Formula & Space group & Case & Theory & Remark & Result \\
\hline
reaction in which aqueous F⁻ cleaves the Si-H bond of SiF$_{3}$-H & - & 3 additional explicit water molecules, 1 M etchant, associative mechanism & ωB97M-V/C-PCM//B3LYP-D4 & this method missed its lab check; the change with temperature is unreliable & log10 k (Eyring, per bond, k in s⁻¹, 80 °C, 1 M etchant) 1.0 \\
Ga,Nb-codoped polar orthorhombic Hf$_{0.5}$Zr$_{0.5}$O$_{2}$ (Pca2₁) with 12.5% Ga and 12.5% Nb on the cation sites & - & zero stress, single Hf$_{12}$Zr$_{12}$Ga$_{4}$Nb$_{4}$O$_{64}$ SQS, single domain, axis 1 ∥ long axis, axis 3 ∥ P (fluorite reference) & r2SCAN+rVV10 & not checked against measurements & second-order elastic constant C44 74 GPa; second-order elastic constant C55 63 GPa; second-order elastic constant C66 99 GPa \\
Y–Ti co-doped polar o-phase Hf$_{0.5}$Zr$_{0.5}$O$_{2}$ (Pca2_1) with Y on 6.25% and Ti on 3.12% of cation sites, compensated by vacancies on 1.56% of O sites & - & fully relaxed Zr$_{15}$Hf$_{14}$Y$_{2}$TiO$_{63}$ supercell, one special quasi-random structure & DFT (PBEsol) & not checked against measurements & isotropic aggregate bulk modulus, (K$_{V}$ + K$_{R}$)/2 208 GPa; shear modulus (Voigt–Reuss–Hill average) 98 GPa \\
capture of a free electron by vapor-phase Sb(OH)$_{3}$ with dissociation to Sb(OH)$_{2}$⁻ + OH & - & - & r2SCAN-D4//ωB97X-D3(BJ) & not checked against measurements & thermodynamic threshold energy at 0 K 2.79 eV \\
interstitial H in amorphous In-Zn oxide (In:Zn = 1:5) & - & mean over O sites bonded to 2 In + 2 Zn & r2SCAN meta-GGA & a learned potential made the glass; not checked against measurements & energy relative to the average O site, charge +1 0.08 eV \\
H⁺ dissociation from aqueous [MoO$_{3}$(C$_{2}$H$_{4}$NO$_{2}$)(H$_{2}$O)]⁻ to form [MoO$_{3}$(C$_{2}$H$_{4}$NO$_{2}$)(OH)]²⁻ & - & ligand, in any protonation state: glycinate & ωB97M-V/C-PCM//B3LYP-D4 with no outer waters and a literature proton hydration energy & the same calculation in ωB97M-V/SMD missed its lab check & acidity constant pK_a at 25 °C 12.3 \\
initially bare amorphous Al2O3, after replacing 2.7 O per nm² by 2 F each & - & reaction O(surface) + F2(g) → 2 F(surface) + 1/2 O2(g), 1.11 nm² cell & r2SCAN+rVV10 & not checked against measurements; a rebuilt layer, which a real surface needn't reach; one patch of a glass that a learned potential made; the slab may be too thin & avg. reaction energy, zero to current coverage -5.70 eV \\
amorphous Nb2O5 & - & reaction Nb-O + H2O → Nb-OH + H-O of one molecule with one Nb-O bond, at one 2.05 Å bond picked as typical, with the attacked Nb bonded to 7 O, and the leaving O to 2 Nb at an angle of 110° to the bond & PBE0-D3(BJ) on r2SCAN+rVV10 geometries & a learned potential made the glass; the attacked bond doesn't fully break & theoretical band gap E$_{g}$ at Γ for the transition structure 4.91 eV; theoretical Γ-point band gap of the product supercell 4.86 eV \\
CsAgCl$_{3}$ & I4/mmm, #139 & r2SCAN-relaxed structure & HSE06 hybrid DFT & without dispersion, so weakly bound layers or chains may lie too far apart & ⟨v$_{F}$⟩ 5.62 ×10⁵ m/s \\
reaction between surface-bound MoO(OH)Br$_{2}$ and one hydrogen adatom that leaves MoOBr$_{2}$ and H$_{2}$O adsorbed on the Si-terminated (10-11) face of hexagonal MoSi$_{2}$ & - & - & harmonic transition-state theory on optB88-vdW//rev-vdW-DF2 & the same calculation in rev-vdW-DF2 missed its lab check on barriers; only an estimate, as no saddle converged & log10(k$_{f}$/s⁻¹) at 200 °C, per site at unit coverages 0.0; log10(k$_{f}$/s⁻¹) at 300 °C, per site at unit coverages 2.2; log10(k$_{f}$/s⁻¹) at 400 °C, per site at unit coverages 3.8; log₁₀(k_−1/s⁻¹), reverse step, per site with θ = 1 for each reacting adsorbate, T = 300 °C 5.6 \\
gaseous Ru(tBu-dad) & - & name: (1,4-di-tert-butyl-1,4-diazabutadiene)ruthenium & ωB97M-V without VV10//ωB97X-D3(BJ) & not checked against measurements; a ground state's spin is unsure & mean static electronic polarizability volume α′ 27.8 Å^3 \\
LaCuSi & P6$_{3}$/mmc, #194 & r2SCAN-relaxed structure & PBEsol + Boltzmann transport with a constant mean free path & not checked against measurements & relative resistivity change in a transverse magnetic field (orbital effect, averaged over three axes, B times mean free path of 100 T nm) 2.3 %; relative resistivity change in a transverse magnetic field (orbital effect, averaged over three axes, B times mean free path of 1000 T nm) 61 %; orbital Δρ/ρ (B ∥ I, three-axis average, Bℓ = 100 T nm) 0.35 %; orbital Δρ/ρ (B ∥ I, three-axis average, Bℓ = 1000 T nm) 6.1 % \\
Cu3Au-type HfIr$_{3}$ & - & - & PBEsol + Boltzmann transport with electron-phonon scattering & the same calculation in r2SCAN missed its lab check on Hall coefficients for a constant mean free path & 295 K ordinary Hall coeff. (low field, − for electrons, + for holes) 3.73 ×10⁻¹⁰ m³/C; phonon-limited Hall mobility μ$_{H}$ at 295 K 35 cm²/(V s) \\
gaseous GeHFCl2⁻ & - & doublet, anion of: dichlorofluorogermane & ωB97X-D3(BJ) & - & Hirshfeld partial charge on germanium 0.20 e; Hirshfeld partial charge on hydrogen -0.10 e; Hirshfeld partial charge on fluorine -0.30 e; Hirshfeld charge per Cl atom -0.40 e; Ge Hirshfeld spin population 0.52; H Hirshfeld spin population 0.07 \\
interstitial N in a stack of monoclinic HfO$_{2}$(010) between TiN(001) electrodes with 3.7 extra O per nm² & - & interface 1, 1.7 Å from the electrode's surface plane, 9.4×10¹³ /cm² & r2SCAN meta-GGA & one site in one model; only its sign was checked against measurements & electron barrier shift (positive for an increase in effective work function) 0.04 eV \\
bare tungsten(110) & - & reaction C4H11OSi* → CH3* + C3H8OSi* at a full inhibitor layer of methoxytrimethylsilane (bound by SiMe3(OMe) → SiC4H11O* + ½ H2; 2.7 per nm²), lateral cell area: 1.48 nm² & transition-state theory on rev-vdW-DF2//r2SCAN+rVV10 & r2SCAN+rVV10 missed its lab check on layers' densities and losses; other bonds change too; some of the layer's molecules broke further as it was packed & Arrhenius activation energy in the forward direction at 250 °C 0.98 eV; log10[k₊ (s⁻¹)] for the forward reaction at 250 °C 3.6; log10 of the site-normalized forward reaction rate in s⁻¹ at 250 °C, treating the reaction as irreversible 3.6 \\
a-InZnO (In:Zn = 2:1) & - & O vacancy (charge +1) & r2SCAN meta-GGA & not checked against measurements; a learned potential made the glass; such forms are almost never the stable ones; most sites may ionize in a larger cell; some sites aren't minima in HSE06 & standard deviation of the full EPR spectrum due to In, Ga and H hyperfine coupling, averaged over 11 sites 347.2 mT; minimum standard deviation of the full EPR spectrum due to In, Ga and H hyperfine coupling among 11 sites 214.2 mT; rms width of the whole ESR spectrum from In, Ga and H hyperfine splittings (largest of 11 sites) 422.8 mT; 1σ spread over 11 sites in the rms width of the full EPR spectrum due to In, Ga and H hyperfine splittings 77.8 mT \\
gas-phase dissociative ionization e⁻ + InMe3(NH3) → InMe2(NH3)⁺ + CH3 + 2 e⁻ & - & - & ωB97M-V//ωB97X-D3(BJ) & not checked against measurements & thermodynamic threshold energy at 0 K 7.89 eV \\
bare copper(111) & - & inhibitor layer of 1-hexyne (bound by BuCCH → C6H9* + ½ H2), lateral cell area: 1.48 nm² & RPBE//r2SCAN+rVV10 & r2SCAN+rVV10 missed its lab check on layers' densities and losses & reaction energy per newly adsorbed molecule as the surface density rises from 4 to 4.7 molecules/nm² 0.34 eV; reaction energy per newly adsorbed molecule as the surface density rises from 4.7 to 5.4 molecules/nm² 0.52 eV; reaction energy per newly adsorbed molecule as the surface density rises from 5.4 to 6.1 molecules/nm² -0.26 eV; reaction energy per newly adsorbed molecule as the surface density rises from 6.1 to 6.7 molecules/nm² 4.81 eV \\
amorphous In-Ga-Zn oxide (In:Ga:Zn = 1:3:2) & - & 13 O atoms (those within 4 Å of the defect) at an O vacancy (charge 0; the missing O was bonded to 1 In, 1 Ga and 1 Zn; nearest metals Zn at 1.5 Å, Ga at 1.6 Å, In at 2.5 Å, Ga at 3.1 Å and Ga at 3.1 Å) & r2SCAN meta-GGA & not checked against measurements; a learned potential made the glass & mean initial-state chemical shift in O 1s binding energy with respect to the same sites in the defect-free host 0.01 eV \\
antipolar orthorhombic (Pbca) HfO$_{2}$ with Mo on 6.25% of the cation sites and charge-compensating vacancies on 3.12% of the cation sites & - & fully relaxed Hf$_{29}$Mo$_{2}$O$_{64}$ supercell, one special quasi-random structure & r2SCAN+rVV10 & not checked against measurements & E − E_Pca2_1 -12.6 meV per formula unit \\
NH adsorbate layer on Si-terminated PtSi(011), indexed with b < a < c & - & simulation cell of 1.58 nm² in the surface plane & r2SCAN+rVV10//rev-vdW-DF2 & not checked against measurements; the surface itself rearranges; lies above a mixture of thinner and denser layers in rev-vdW-DF2 & average formation energy per adsorbate at a coverage of 5.1 nm⁻², relative to gas-phase NH$_{3}$ and H$_{2}$ 0.26 eV; average formation energy per adsorbate at a coverage of 10.8 nm⁻², relative to gas-phase NH$_{3}$ and H$_{2}$ 0.49 eV \\
adsorbed CN on Ru(0001) & - & - & optB88-vdW//rev-vdW-DF2 & the same calculation in rev-vdW-DF2 missed its lab check & ΔE$_{form}$ with CH$_{4}$, NH$_{3}$ and H$_{2}$ gases as the energy reference 1.68 eV \\
CH3I adsorbed on Si-terminated C54-TiSi2(111) & - & - & optB88-vdW//rev-vdW-DF2 & the same calculation in rev-vdW-DF2 missed its lab check & chemisorption or physisorption energy (negative if bound) -0.58 eV; ΔE$_{form}$ with CH$_{4}$, HI and H$_{2}$ gases as the energy reference 0.05 eV \\
gas-phase dissociation Ir(hfac)(cod)⁺ → Ir(hfac)⁺ + cod & - & cod: 1,5-cyclooctadiene, hfac: hexafluoroacetylacetonato & ωB97M-V//ωB97X-D3(BJ) & not checked against measurements & reaction energy for dissociation at 0 K 5.53 eV \\
monoclinic (P21/c) ZrO$_{2}$ with Y on 6.25% of cation sites and F on 3.12% of anion sites & - & fully relaxed Zr$_{30}$Y$_{2}$O$_{62}$F$_{2}$ supercell, one special quasi-random structure & r2SCAN+rVV10 & - & density (ρ) 5.768 g/cm3; effective infrared-active mode frequency 345 1/cm \\
D8m W$_{5}$Si$_{3}$ & - & r2SCAN-relaxed structure & DFT (PBEsol) & - & areal ballistic conductance for transport normal to the (001) plane 0.441 ×10¹⁵ S/m²; areal ballistic conductance for transport normal to the (100) plane 0.507 ×10¹⁵ S/m²; areal ballistic conductance for transport normal to the (110) plane 0.486 ×10¹⁵ S/m²; areal ballistic conductance for transport normal to the (101) plane 0.468 ×10¹⁵ S/m²; areal ballistic conductance for transport normal to the (111) plane 0.476 ×10¹⁵ S/m² \\
amorphous In-Ga-Zn-O (In:Ga:Zn = 5:1:6) & - & Zn atom (neighbours O at 1.90, 1.93 and 1.93 Å; H at 1.71 Å; nearest metal In at 2.95 Å; 1.71 Å from the defect) at an O vacancy holding one H (charge -1; as H on metal; the missing O was bonded to 2 In and 2 Zn; nearest metals Zn at 1.9 Å, In at 2.1 Å, In at 2.1 Å, Zn at 2.5 Å and In at 3.2 Å) & LAK ΔSCF on r2SCAN geometries & not checked against measurements; a learned potential made the glass; it may ionize in a larger cell; metals trap two of the electrons, and in HSE06 such forms are almost never as stable as charge +1; without the cell's charged background, about 0.2 eV higher per unit of positive charge & zinc 2p core-level binding energy minus its mean value in the film without defects 0.28 eV \\
CH$_{2}$C(ads) → CH$_{2}$(ads) + C(ads) on mixed-terminated (Al/Co) CoAl(110) & - & - & harmonic transition-state theory on RPBE//rev-vdW-DF2 & - & log₁₀ of the forward rate constant k$_{f}$ (s⁻¹) at 200 °C -9.0; log₁₀ of the forward rate constant k$_{f}$ (s⁻¹) at 300 °C -5.1; log₁₀ of the forward rate constant k$_{f}$ (s⁻¹) at 400 °C -2.5 \\
amorphous fluorinated silicon oxide (SiOF) with 7 at.% fluorine (simulation cell Si$_{36}$F$_{8}$O$_{68}$) & - & reaction Si-O + HF → Si-F + H-O of one molecule with one Si-O bond, one representative site, d(Si–O) = 1.63 Å, ∠Si–O–Si = 130°, attacked Si bound to 4 O, leaving O to 2 Si & transition-state theory on r2SCAN+rVV10 & not checked against measurements; the glass is a bond-switching model; no tunnelling or back reaction & log10 of the attempt frequency in s⁻¹ at 900 °C, including the zero-point energy factor 13.1 \\
reaction Si2H6* → 2 SiH3* on Ni/Si-terminated NiSi(111) precovered with 2.6 Si per nm² & - & simulation cell of 1.16 nm² in the surface plane & rev-vdW-DF2 & - & transition-state Si–Si bond length for the bond being broken 2.62 Å; imaginary frequency of the transition state (magnitude, rigid slab) 46 1/cm; transition-state net Bader charge of the adsorbate 0.00 e; ZPVE correction to the forward barrier height -0.02 eV \\
LuSi & Cmcm & off-center O on Si's site & r2SCAN meta-GGA & not checked against measurements & relative formation energy of O (most stable site = 0) under extreme Lu-rich conditions, at which a native defect forms at no energy cost 0.00 eV; relative formation energy of O (most stable site = 0) under extreme Si-rich conditions, at which a native defect forms at no energy cost 2.50 eV; formation energy relative to the most stable O site, at the midpoint of the chemical potential range 0.72 eV \\